Calculated properties

Ca incorporated on the K sublattice (Ca_K) (site 4 of 4) in triclinic potassium orthostannate (K4SnO4) (P-1) (1 in every 16 substituted) was studied in DFT-HSE06, where its substitution energy E_sub equals -0.75 eV.
Within DFT-HSE06, neutral antisite Pd on the Ge sublattice (Pd_Ge) (next to 4 Ni, 4 Pd and 1 Rh) in tetragonal RhPdNi2Ge2 (P4mm) (supercell size: 24 atoms) is found to have an average DOS within approximately ±0.4 eV of the Fermi level of 0.465 states/eV per atom.
The (110) surface of YSc4 (I4/m) (20.7 Å film) was studied in DFT-PBEsol, where its E_surf equals 1.36 J m-2.
Cl incorporated on the N sublattice (Cl_N) in trigonal Y9In3N2 (P-3m1) (1 in every 4 substituted) was studied in DFT-r2SCAN, where its average DOS within approximately ±0.4 eV of the Fermi level equals 0.723 states/eV per atom.
A neutral vacant La site (Va_La) (14-fold site) in orthorhombic La5Co2Ge (Fmmm) (supercell size: 32 atoms) was studied in DFT-PBEsol, where its average DOS within approximately ±0.4 eV of the Fermi level equals 0.969 states/eV per atom.
Within r²SCAN+D3(BJ)-ATM, a neutral vacant Cs site (Va_Cs) (9-fold site) in monoclinic Cs3IrF6 (C2/m) (30-atom supercell, referenced to the pure elements) (remark: doubtful: it includes the strain energy of another functional's geometry) is found to have a formation energy E_f of 3.14 eV.
Si incorporated on the N sublattice (Si_N) in tetragonal NaTaN2 (I-42d) (1 in every 16 substituted) was studied in DFT-HSE06 (remark: doubtful: it includes the strain energy of another functional's geometry), where its substitution energy E_sub equals 4.74 eV.
triclinic FeGe5N6O3 (P1) (close dopant pair) was studied in PET-OMat-S (machine-learned potential), where its pairwise interaction energy ΔE_int (positive = repulsive) equals 0.430 eV.
Within DFT-r2SCAN, the (110) facet of monoclinic CaGaI3 (C2/m) (19.4 Å thick) is found to have an E_vac − E_CBM of 2.67 eV.
The (11-20) facet of hexagonal disodium diselenide (NaSe) (P6_3/mmc) (7.0 Å thick) was studied in HISS (remark: doubtful: it includes the strain energy of another functional's geometry), where its E_surf equals 0.37 J m-2.
Within DFT-PBEsol, trigonal Y3AsS2 (P-3m1) is found to have an elastic constant C33 of 141.8 GPa, an elastic constant C44 of 80.66 GPa, a Poisson's ratio (Voigt–Reuss–Hill average) of 0.259, a longitudinal wave speed cL in a polycrystal of 5.661 km s⁻¹, a polycrystalline transverse sound velocity of 3.230 km s⁻¹ and an elastic Debye temperature θD of 384.4 K.
The (110) surface of CaC4O4 (I41/amd) (7.3 Å film) was studied in PBEsol+D3(BJ), where its E_vac − E_CBM equals 3.39 eV.